DFT results

Within DFT-HSE06, In2TeS (space group No. 6) is found to have a calculated energy band gap of 1.24 eV.
K2NiP2 (space group Cmcm) (start: r²SCAN) was studied in GW (G₀W₀@r2SCAN), where its calculated energy band gap equals 0.82 eV.
Within DFT-HSE06, KClO4 (space group No. 216) is found to have a calculated energy band gap of 7.06 eV. In experiments on KClO4 (Pnma), the band gap is 6.0 eV (approximate value).
BeSO4 (space group F-43m) was studied in DFT-HSE06, where its calculated energy band gap equals 7.89 eV.